Computed values

Task: estimate the r2SCAN meta-GGA result for monoclinic La5V2O12 (space group #12) (in the ferromagnetic phase) (remark: doubtful).
Answer: electron effective mass 2.61 m_e

Q: What does SCAN give for hexagonal Ba5Ga5Sn (space group #187)?
A: The electronic density of states near the Fermi level (within about 0.4 eV) is 0.377 states/eV per atom.

Q: What does DFT (PBEsol) give for hexagonal TiCr6Ge6 (space group #191)?
A: The formation energy from the elements is -0.20 eV atom⁻¹.

Q: What does HSEsol+SOC give for trigonal Au7Ni2 (space group #162) (-0.5% uniaxial deformation along [1-100])?
A: The electronic density of states near the Fermi level (within about 0.2 eV) is 0.386 states/eV per atom.

Task: estimate the PET-OMat-S (machine-learned potential) result for Ti2Pt3Ni3 (space group Pmmm) (-0.5% uniaxial strain along [010]).
Answer: V/N 13.6 Å3/atom

Task: estimate the DFT (PBEsol) result for zinc-blende ZnSe.
Answer: computed band gap 1.24 eV
Experimentally, it has a band gap of 2.71 eV (298 K).

Task: estimate the HSE06+BSE result for tetragonal NbF5 (space group #85).
Answer: lowest direct exciton binding energy 3.687 eV, first bright exciton energy EX 4.767 eV and n_BSE(589 nm) 1.618

Task: estimate the MACE-MPA-0 (machine-learned potential) result for ZrRh5 (space group Cmmm).
Answer: formation energy from the elements -0.42 eV atom⁻¹